First-principles data

## Al$_3$N$_2$P (P3m1)
DFT (PBE) results
density of states within about 0.2 eV of the Fermi level: 0.108 states/eV per atom

## WGeSi (Cm)
rSCAN results
density of states within about 0.2 eV of the Fermi level: 0.104 states/eV per atom

## intermetallic Mo$_2$PtNi (Pmmm)
PET-OMat-S (machine-learned potential) results
shear modulus (Hill average): 101.6 GPa
Young's modulus (Hill average): 266.8 GPa
Poisson's ratio (Hill average): 0.313
longitudinal speed of sound in a polycrystal: 5.384 km/s
transverse speed of sound in a polycrystal: 2.808 km/s
elastic Debye temperature: 384.8 K

## indium gallium aluminum phosphide (InGa$_3$Al$_2$P$_6$) (Cm), +2.4% biaxial strain in (100), no Poisson relaxation
HSE06@PBE results
calculated smallest direct gap: 1.821 eV

## hexagonal InGaO$_3$, ε_[0001] = +0.5%, uniaxial
DFT (PBEsol) results
energy relative to the unstrained cell: 0.150 meV/atom
uniaxial stress, positive in tension: 0.975 GPa

## GeSi$_5$ (I$\bar{4}$m2)
TPSS results
volume: 20.7 Å³/atom

## HfGeO$_4$ (P$\bar{4}$m2), in the HfZrO$_4$ lattice
DFT (PBEsol) results
mean distance to the nearest neighbour: 1.995 Å
mean distance from the Ge site to its 4 nearest neighbours: 1.981 Å

## Cd2SeTe (R3m), +1% biaxial strain in the (0001) plane
PBE+D3(BJ) results
remark: without LO-TO splitting
highest zone-center phonon: 176 cm-1

## In$_2$PBi (R3m), ε_[11$\bar{2}$0] = -2.4%, uniaxial
vdW-DF results
volume: 34.9 Å³/atom

## strontium aluminum tantalum oxide (Sr$_2$AlTaO$_6$) (P4/mmm)
RPBE results
calculated smallest direct gap: 1.707 eV

## Hf2CrN3 (C2/c)
DFT (PBE) results
magnetic moment: 0.33 μB/atom

## NbSeI$_2$, two-dimensional crystal
DFT (r2SCAN) results
ionization potential: 5.45 eV

## wurtzite ZnS, under biaxial strain of +2% in the (10$\bar{1}$0) plane
HSE06@PBE results
calculated smallest direct gap: 2.952 eV
measured: unstrained ZnS (2H, P63mc): band gap 3.91 eV (2 K, gap at Gamma)

## KGeI$_3$ (Pm$\bar{3}$m)
WC results
volume: 40.0 Å³/atom

## intermetallic AuCd$_3$ (Pm$\bar{3}$m)
PET-OMAD-S (machine-learned potential) results
bulk modulus: 76 GPa

## Mg6LuHf (P-6m2)
PET-OMAD-S (machine-learned potential) results
remark: without LO-TO splitting
highest zone-center phonon: 262 cm-1

## MnP-type NiGe, under biaxial strain of +1.6% in the (001) plane
PET-OMAD-S (machine-learned potential) results
energy relative to the unstrained cell: 4.315 meV/atom
mean in-plane stress, positive in tension: 3.185 GPa

## Al$_2$PAs (R3m)
SCAN results
hole mass (harmonic mean over directions): 0.296 m_e

## intermetallic Cr$_3$Ga (Pm$\bar{3}$n)
DFT (PBE) results
density of states within about 0.2 eV of the Fermi level: 0.669 states/eV per atom

## Cd2AsI (P3m1)
PET-OMAD-S+D3(BJ) (machine-learned potential) results
lowest optical phonon at the zone centre (negative if imaginary): 35.92 cm⁻¹

## ScHO$_2$ (Cmc2$_1$), under 4 GPa pressure
r²SCAN+D3(BJ) results
remark: doubtful
hole mass (harmonic mean over directions): 1.044 m_e

## FeWS3Se (P3m1)
rev-vdW-DF2 results
lattice constant a: 3.223 Å
lattice constant c: 11.74 Å
density: 6.523 g/cm³
mean distance to the nearest neighbour: 2.371 Å
shortest distance from Fe to its first shell of neighbours: 2.272 Å
longest distance from Fe to its first shell of neighbours: 2.272 Å

## Mo3ReS4Se4 (P3m1)
GFN1-xTB (tight binding) results
remark: doubtful: it relaxed to a cell whose proportions differ from the given one's by over 8%
density of states within about 0.4 eV of the Fermi level: 0.276 states/eV per atom

## Ga2Se2Te (R3m)
rev-vdW-DF2 results
density of states within about 0.2 eV of the Fermi level: 0.303 states/eV per atom

## potassium cadmium phosphide (KCd$_4$P$_3$) (R$\bar{3}$m), under biaxial strain of -3% in the (0001) plane
DFT (PBEsol) results
remark: without LO-TO splitting
highest zone-center phonon: 297 cm-1

## ZrSi2N4 (Pm)
DFT (PBE) results
calculated band gap: 2.14 eV

## Lu$_2$Zr$_2$O$_7$ pyrochlore
DFT (PBEsol) results
bulk modulus: 179 GPa

## Cd$_6$S$_3$Se$_2$Te (Cm), ε_[001] = -1.5%, uniaxial
DFT (PBEsol) results
longest distance from Se to its first shell of neighbours: 2.652 Å
mean transverse strain: 0.573 %

## BiSb$_5$Se$_3$Te$_6$, two-dimensional crystal
DFT (PBEsol) results
calculated smallest direct gap: 0.877 eV

## Zn$_4$S$_3$Te (P3m1)
DFT (PBEsol) results
shear modulus (Hill average): 30.50 GPa
Young's modulus (Hill average): 79.68 GPa
elastic constant C11: 112.0 GPa
elastic constant C12: 49.89 GPa
elastic constant C13: 40.01 GPa

## tin germanide (Sn$_4$Ge$_3$) (C2/m), under 2 GPa pressure
DFT (PBE) results
volume: 24.6 Å³/atom

## In2Ga3Sb5 (R3m), +1% biaxial strain in the (0001) plane
DFT (PBE) results
volume: 33.1 Å³/atom